* orthorhombic Al4CO4 in Cmc2_1, nickel replacing aluminum (Ni_Al) (site 2 of 3), on 1 of 24 sublattice sites: r²SCAN+rVV10 total spin magnetic moment of the cell 3 μ_B, maximum atom-resolved spin moment 1.844 μ_B
* LiO in C2/m, Mg substituting for Li, 4.17% Mg: PBEsol total spin magnetic moment of the cell 1 μ_B, maximum atom-resolved spin moment 0.426 μ_B
* cubic ReZnBa2O6 in Fm-3m, lead replacing barium (Pb_Ba), on 1 of 8 sublattice sites: r²SCAN+rVV10 total spin magnetic moment of the cell 4 μ_B, maximum atom-resolved spin moment 0.550 μ_B
* orthorhombic Cu2SiS3 in Cmc2_1, cobalt replacing silicon (Co_Si), x_Co = 16.7%: mBEEF (remark: doubtful: the moment doesn't fit the electron count, so bands are partly filled on this k-mesh) total spin magnetic moment of the cell 1.982 μ_B, maximum atom-resolved spin moment 2.069 μ_B
* rhombohedral TiFeBiSrO6 in R3, fluorine replacing oxygen (F_O) (next to 1 Fe and 1 Ti), on 1 of 24 sublattice sites: r²SCAN (remark: not the ground state) total spin magnetic moment of the cell 19 μ_B, maximum atom-resolved spin moment 3.979 μ_B
* Ba3SrNb2O9 in P-3m1, Re substituting for Nb, 16.7% Re: MGGAC total spin magnetic moment of the cell 2.019 μ_B, maximum atom-resolved spin moment 1.460 μ_B
* cubic CoLaSrH6 in F-43m, neutral cobalt monovacancy (V_Co), 36-atom supercell: HSEsol (remark: doubtful) total spin magnetic moment of the cell 5 μ_B
* cubic MgO2, ruthenium replacing magnesium (Ru_Mg), on 1 of 8 sublattice sites: revTPSS total spin magnetic moment of the cell 2 μ_B, maximum atom-resolved spin moment 0.891 μ_B
* rhombohedral AlIn6P6Sb in R3m, neutral antisite aluminum on the phosphorus sublattice (Al_P) (site 5 of 6), 42-atom supercell: r²SCAN+rVV10 (remark: doubtful: the moment doesn't fit the electron count, so bands are partly filled on this k-mesh) total spin magnetic moment of the cell 1.111 μ_B, maximum atom-resolved spin moment 0.177 μ_B
* monoclinic MoNbS3Se in Cm, bismuth replacing selenium (Bi_Se) (next to 3 Mo), on 1 of 6 sublattice sites: OFR2 (remark: doubtful) total spin magnetic moment of the cell 0.154 μ_B
* hexagonal FeSr3N3 in P6_3/m, neutral nitrogen monovacancy (V_N), 28-atom supercell: HSEsol total spin magnetic moment of the cell 0.903 μ_B, maximum atom-resolved spin moment 2.846 μ_B
* scheelite-type MoBaO4, magnesium replacing molybdenum (Mg_Mo), on 1 of 4 sublattice sites: r²SCAN (remark: doubtful: this method may have relaxed the cell to another structure than the given one) total spin magnetic moment of the cell 2 μ_B, maximum atom-resolved spin moment 0.444 μ_B